Np₃(SH)S₅ (Cmc2₁, No. 36) by r2SCAN → shortest H–S distance 1.35 Å, shortest Np–S distance 2.66 Å
Ga2SeO6 (P42/mnm) by r2SCAN → shortest Se–O distance 1.80 Å, shortest Ga–O distance 1.96 Å
K₂NbOF₅ (I4, No. 79) by r2SCAN → shortest Nb–O distance 1.76 Å, shortest Nb–F distance 1.95 Å, shortest K–F distance 2.69 Å
Rb3Ce2PaSe6 (C2/m) by r²SCAN+rVV10 → shortest Pa–Se distance 2.93 Å, shortest Ce–Se distance 3.01 Å, shortest Rb–Se distance 3.41 Å
Fr₂InBr₅ (I4mm, No. 107) by r²SCAN+rVV10 → shortest In–Br distance 2.54 Å, shortest Fr–Br distance 3.80 Å
RbCe₂SbS₈ (Cm, No. 8) by r²SCAN+rVV10 → smallest sulfur–sulfur separation d_min 2.06 Å, shortest Sb–S distance 2.44 Å, shortest Ce–S distance 2.73 Å, shortest Rb–S distance 3.24 Å
Al₃CrO₆ (R3, No. 146) by r²SCAN+U → shortest Al–O distance 1.84 Å, shortest Cr–O distance 1.96 Å
Pd2HfIn (P4/mmm) by r2SCAN → shortest Pd–Hf distance 2.79 Å, shortest Pd–In distance 2.95 Å
RbLu2CuSeS3 (Cmcm) by r2SCAN → shortest Cu–S distance 2.32 Å, shortest Cu–Se distance 2.41 Å, shortest Lu–S distance 2.67 Å, shortest Rb–Se distance 3.21 Å
SrAg₃In (Imma, No. 74) by r2SCAN → smallest silver–silver separation d_min 2.71 Å, shortest Ag–In distance 2.84 Å, shortest Sr–Ag distance 3.33 Å
C14H10CuO4 (P21/c) by r²SCAN+rVV10 → shortest H–C distance 1.08 Å, shortest C–O distance 1.29 Å, shortest Cu–O distance 1.90 Å
eta-carbide W₃Ni₃C by r2SCAN → shortest W–C distance 2.16 Å, smallest nickel–nickel separation d_min 2.39 Å
CaHf(AsO₄)₂ (I4̄m2, No. 119) by r2SCAN → shortest As–O distance 1.68 Å, shortest Hf–O distance 2.18 Å, shortest Ca–O distance 2.27 Å
LaAu2Ge2 (I4/mmm) by r2SCAN → smallest germanium–germanium separation d_min 2.47 Å, shortest Au–Ge distance 2.63 Å, shortest La–Ge distance 3.39 Å
AgTa₂S₄ (P3m1, No. 156) by r²SCAN+rVV10 → shortest Ag–S distance 2.40 Å, shortest Ta–S distance 2.45 Å
U₂Co₃IrP₄ (P4̄m2, No. 115) by r2SCAN → shortest Co–P distance 2.23 Å, shortest Ir–P distance 2.39 Å, shortest U–P distance 2.95 Å
TbFe₃(BO₃)₄ (P3₁21, No. 152) by r²SCAN+U → shortest B–O distance 1.36 Å, shortest Fe–O distance 1.97 Å, shortest Tb–O distance 2.32 Å
CuGa (Pnma, No. 62) by r2SCAN → shortest Cu–Ga distance 2.50 Å
YPt2In (P63/mmc) by r2SCAN → shortest Pt–In distance 2.75 Å, shortest Y–Pt distance 2.99 Å
WNi₂RhPt₂ (Pmc2₁, No. 26) by r2SCAN → shortest Ni–Rh distance 2.57 Å, shortest W–Ni distance 2.57 Å, shortest Ni–Pt distance 2.62 Å, shortest W–Pt distance 2.64 Å
Y₇CoCl₁₂ (R3̄, No. 148) by r²SCAN+rVV10 → shortest Y–Co distance 2.55 Å, shortest Y–Cl distance 2.65 Å
ZnMn₃N₂ (P6₃/mmc, No. 194) by r2SCAN → shortest Mn–N distance 2.03 Å, shortest Zn–Mn distance 2.72 Å
Ag2Cr2GeS6 (C2/m) by r2SCAN → shortest Ag–S distance 2.36 Å, shortest Cr–S distance 2.38 Å, shortest Ge–S distance 2.39 Å
ZnVTeO₆ (C2/c, No. 15) by r2SCAN → shortest V–O distance 1.87 Å, shortest Te–O distance 1.91 Å, shortest Zn–O distance 2.08 Å
ordered Hf₀.₅Ti₀.₅Zn₂ (Pmmm, No. 47) by r2SCAN → smallest zinc–zinc separation d_min 2.40 Å, shortest Ti–Zn distance 2.86 Å, shortest Hf–Zn distance 2.90 Å
Ag₃Au₄Zn₂ (C2/m, No. 12) by r2SCAN → shortest Au–Zn distance 2.72 Å, smallest silver–silver separation d_min 2.81 Å, shortest Ag–Au distance 2.82 Å
ErTiGe (P4/nmm, No. 129) by r2SCAN → shortest Ti–Ge distance 2.75 Å, shortest Er–Ge distance 2.94 Å
ordered Mg₀.₂₅Zn₀.₇₅ (P6₃/mmc, No. 194) by r2SCAN → smallest zinc–zinc separation d_min 2.70 Å, shortest Mg–Zn distance 2.78 Å
Rb3Cd2SbO6 (C2/m) by r2SCAN → shortest Sb–O distance 2.04 Å, shortest Cd–O distance 2.35 Å, shortest Rb–O distance 2.77 Å
Y₂H₂Br₃Cl (P3m1, No. 156) by r²SCAN+rVV10 → shortest Y–H distance 2.19 Å, shortest Y–Cl distance 2.79 Å, shortest H–Br distance 2.90 Å, shortest Y–Br distance 2.91 Å
C₁₂H₈Cl₂CoN₄ (Fdd2, No. 43) by r²SCAN+rVV10 → shortest C–H distance 1.08 Å, shortest C–N distance 1.16 Å, smallest carbon–carbon separation d_min 1.38 Å, shortest Co–N distance 2.10 Å, shortest Co–Cl distance 2.43 Å
ordered Sr₂FeW₀.₅Mo₀.₅O₆ (P1̄, No. 2) by r²SCAN+U → shortest W–O distance 1.92 Å, shortest Fe–O distance 1.93 Å, shortest Mo–O distance 1.98 Å, shortest Sr–O distance 2.54 Å